intermetallic YRhCuZn (F-43m) was studied in PBEsol+SOC, where its DOS within ~0.2 eV of EF equals 0.571 states/eV per atom and its average Fermi velocity equals 5.557 10⁵ m/s. Within MS-PBEl, Cd4S3Se (I4/mmm) is found to have a V/N of 21 Å³ per atom.